compound	case	functional	remark	calculated thin-slab Eg including surface states prior to reaction [eV]	calculated thin-slab band gap including surface states at the transition state [eV]
amorphous SiO2 with 4.1 OH per nm²	reaction O-H* + O-Y(MeCp)2* → (O)2Y(MeCp)* + MeCpH (later ligand exchange; following O-H* + Y(MeCp)3 → O-Y(MeCp)2* + MeCpH; the grafted Y is bonded to one O and one OH of the surface), 1.45 nm² cell	r²SCAN+rVV10	one patch of a glass that a learned potential made	3.82	3.64